Calculated properties

| Compound | Symmetry | Functional | Remark | Result |
|---|---|---|---|---|
| CoB | P-6m2, hexagonal | HSE06 | without LO-TO splitting | highest phonon wavenumber at q = 0 (without LO–TO splitting) 560 1/cm |
| Be2Si2P3As | C2, monoclinic | N12 | - | electron effective mass m* 0.34 m₀ |
| CdPt5Sb | P4/mmm | PET-OMat-S (machine-learned potential) | - | softest optical mode frequency at q = 0 (negative if unstable) 62.32 1/cm |
| NaLuRuH6 | F-43m, cubic | SevenNet-l3i5+D3(BJ) (machine-learned potential) | - | softest optical mode frequency at q = 0 (negative if unstable) 98.65 1/cm |